At the PBEsol at r2SCAN's lattice level, the S_{Si}–B_{Si} center in Si (silicon) (charge 0, C3v symmetry, local vibrational mode: the only one, 2-fold degenerate) shows a harmonic frequency calculated in the 64-atom host supercell with one k-point of 705 cm-1. According to DFT (PBEsol), the band of the antisymmetric C-H stretch of CH3 bonded to C (2 modes per cell) at the reacting site after the step O-H* + Ru(EtCp)(dmpd) → O-Ru(EtCp)* + Hdmpd (dmpd = 2,4-dimethylpentadienyl) on low-cristobalite SiO2(101) (single-silanol coverage: 4.9 nm⁻²) (1.6 nm² cell) (remark: such values missed their lab check in r2SCAN+rVV10; the product may have lower forms) has an intensity-weighted ⟨ν̃_harm⟩ of 3034 cm-1. According to RPBE at r2SCAN's lattice, the Cu_{i}–C_{O} center in sapphire (aluminum oxide) (charge -1, C1 symmetry, local vibrational mode: the highest of 2) (remark: its lab check passed, but had no case like this) has a wave number within the harmonic approximation of 1031 cm-1. According to ωB97X-D3(BJ), gaseous AlClBr (name: bromochloroaluminium) has a harmonic wave number ν̃ of vibration 1 of 3 in order of increasing energy of 125 cm-1, a harmonic wave number ν̃ of vibration 2 of 3 in order of increasing energy of 396 cm-1 and a harmonic wave number ν̃ of vibration 3 of 3 in order of increasing energy of 551 cm-1. According to rev-vdW-DF2, the band of the bend of OH bonded to three La (the 2nd highest in wavenumber of 6 such; one mode per cell) on hydroxylated hexagonal La2O3(0001), with 10.0 OH per nm² (1.2 nm² cell) (remark: such values missed their lab check in r2SCAN+rVV10; one of several forms of this termination) has a wave number (harmonic) of 901 cm-1. At the HSE06 at r2SCAN's lattice level, the Si_{Hf} defect in HfZrO4 (HZO) (Pc) (polar orthorhombic phase, Hf and Zr in alternate (001) planes, charge 0, C1 symmetry, local vibrational mode: the 3rd highest of 3, mostly of atoms other than the defect's Si) (remark: its lab check passed, but had no case like this; the structure may be metastable in r2SCAN) shows a wave number within the harmonic approximation of 858 cm-1. According to r2SCAN+rVV10, the band of the symmetric N-H stretch of weakly hydrogen-bonded NH2 bonded to Si (one mode per cell) at the reacting site after the step N-H* + SiMe3Cl → N-SiMe3* + HCl on β-Si3N4(0001) with 6.0 NH2/nm² and 6.0 NH/nm² (1.5 nm² cell) (remark: such values missed their lab check in r2SCAN+rVV10; the product may have lower forms) has a wave number (harmonic) of 3515 cm-1 and a harmonic wavenumber with deuterium substituted for hydrogen of 2541 cm-1. At the PBEsol at r2SCAN's lattice level, the H_{i}–B_{Al} center in AlN (aluminum nitride) (charge +1, Cs symmetry, local vibrational mode: the 3rd highest of 3) shows a wave number within the harmonic approximation of 977 cm-1. According to r2SCAN+rVV10, the band of the bend of OH bonded to two Hf (the 2nd highest in wavenumber of 5 such; one mode per cell) at the reacting site after the step O-H* + HfBr4 → O-HfBr3* + HBr on hydroxylated monoclinic HfO2(-111), with 2.3 terminal OH and 2.3 bridging OH per nm² (1.3 nm² cell) (remark: such values missed their lab check in r2SCAN+rVV10; the product may have lower forms) has a wave number (harmonic) of 927 cm-1 and a harmonic wavenumber with deuterium substituted for hydrogen of 669 cm-1. At the HSE06 at r2SCAN's lattice level, B on Ga's site next to a vacancy of Ga in zinc-blende GaAs (F-43m) (charge -3, Cs symmetry, local vibrational mode: the 3rd highest of 3) shows a harmonic frequency calculated in the 64-atom host supercell with one k-point of 461 cm-1. According to r2SCAN meta-GGA, C on O's site next to Mg on Zr's site in monoclinic ZrO2 (P21/c) (charge +2, at a 3-fold site of O, C1 symmetry, local vibrational mode: the 3rd highest of 3) (remark: its lab check passed, but had no case like this; may lie within the host's longitudinal optical band) has a wave number within the harmonic approximation of 827 cm-1 and a harmonic wavenumber ν̃ with the defect's carbon-12 atom replaced by carbon-13 of 820 cm-1. At the RPBE at r2SCAN's lattice level, Al on Ga's site next to interstitial H in beta-Ga2O3 (C2/m) (charge +1, at a 6-fold site of Ga, Cs symmetry, local vibrational mode: the highest of 2, mainly a stretch of O-H) shows a wave number within the harmonic approximation of 3508 cm-1. According to r2SCAN meta-GGA, the H_{i}–H_{i} center in Ge (germanium) (at the measured lattice, charge 0, Cs symmetry, local vibrational mode: the 4th highest of 4, mainly a rattling of the whole H2 molecule) (remark: the cell may be too small) has a wave number within the harmonic approximation of 658 cm-1 and a wavenumber ν̃ in the harmonic approximation for ²H on both H sites of the defect of 469 cm-1. According to ωB97X-D3(BJ), gaseous IrO(OH)⁻ (doublet, anion of: hydroxooxoiridium) has a harmonic wave number ν̃ of vibration 1 of 6 in order of increasing energy of 56 cm-1, a harmonic wave number ν̃ of vibration 2 of 6 in order of increasing energy of 268 cm-1, a harmonic wave number ν̃ of vibration 3 of 6 in order of increasing energy of 618 cm-1, a harmonic wave number ν̃ of vibration 4 of 6 in order of increasing energy of 690 cm-1, a harmonic wave number ν̃ of vibration 5 of 6 in order of increasing energy of 980 cm-1 and a harmonic wave number ν̃ of vibration 6 of 6 in order of increasing energy of 3823 cm-1. At the ωB97X-D3(BJ) level, gaseous SnHI2 (name: hydridodiiodotin) shows a harmonic wave number ν̃ of vibration 1 of 6 in order of increasing energy of 55 cm-1, a harmonic wave number ν̃ of vibration 2 of 6 in order of increasing energy of 209 cm-1, a harmonic wave number ν̃ of vibration 3 of 6 in order of increasing energy of 234 cm-1, a harmonic wave number ν̃ of vibration 4 of 6 in order of increasing energy of 456 cm-1, a harmonic wave number ν̃ of vibration 5 of 6 in order of increasing energy of 517 cm-1 and a harmonic wave number ν̃ of vibration 6 of 6 in order of increasing energy of 1854 cm-1. At the HSE06 at r2SCAN's lattice level, Si on N's site in wurtzite GaN (P63mc) (charge 0, Cs but nearly C3v symmetry, local vibrational mode: the 3rd highest of 3, in a phonon gap) (remark: its lab check passed, but had no case like this) shows a wave number within the harmonic approximation of 397 cm-1. At the ωB97X-D3(BJ) level, gaseous SiH3⁺ (singlet, cation of: silyl radical) shows a harmonic wave number ν̃ of vibration 1 of 6 in order of increasing energy of 849 cm-1, a harmonic wave number ν̃ of vibration 2 of 6 in order of increasing energy of 951 cm-1, a harmonic wave number ν̃ of vibration 3 of 6 in order of increasing energy of 951 cm-1, a harmonic wave number ν̃ of vibration 4 of 6 in order of increasing energy of 2312 cm-1, a harmonic wave number ν̃ of vibration 5 of 6 in order of increasing energy of 2382 cm-1 and a harmonic wave number ν̃ of vibration 6 of 6 in order of increasing energy of 2382 cm-1. According to ωB97X-D3(BJ), gaseous TiCl(OH)⁺ (doublet, cation of: chloro(hydroxo)titanium) has a harmonic wave number ν̃ of vibration 1 of 6 in order of increasing energy of 98 cm-1, a harmonic wave number ν̃ of vibration 2 of 6 in order of increasing energy of 432 cm-1, a harmonic wave number ν̃ of vibration 3 of 6 in order of increasing energy of 479 cm-1, a harmonic wave number ν̃ of vibration 4 of 6 in order of increasing energy of 514 cm-1, a harmonic wave number ν̃ of vibration 5 of 6 in order of increasing energy of 897 cm-1 and a harmonic wave number ν̃ of vibration 6 of 6 in order of increasing energy of 3846 cm-1. According to r2SCAN meta-GGA, the C_{i}–B_{Si} center in 4H-silicon carbide (4H polytype, charge +1, Cs symmetry, local vibrational mode: the highest of 5, shared by the defect's B and C) has a wave number within the harmonic approximation of 1388 cm-1, a harmonic wavenumber ν̃ with the defect's carbon-12 atom replaced by carbon-13 of 1361 cm-1 and a harmonic vibrational frequency with the defect's ¹¹B replaced by ¹⁰B of 1421 cm-1. According to rev-vdW-DF2, the band of the bend of OH bonded to Si (mixed with the motion of the slab's own bonds; Si-O stretch of OH bonded to Si; 3 modes per cell) on Si0.5Ge0.5(100), with OH on each dimer's Si and H on its Ge, on alternate sides of the row (1.2 nm² cell) (remark: one random arrangement of the alloy) has an intensity-weighted ⟨ν̃_harm⟩ of 858 cm-1. According to ωB97X-D3(BJ), gaseous SbHCl (name: chlorohydridoantimony) has a harmonic wave number ν̃ of vibration 1 of 3 in order of increasing energy of 384 cm-1, a harmonic wave number ν̃ of vibration 2 of 3 in order of increasing energy of 658 cm-1 and a harmonic wave number ν̃ of vibration 3 of 3 in order of increasing energy of 1994 cm-1.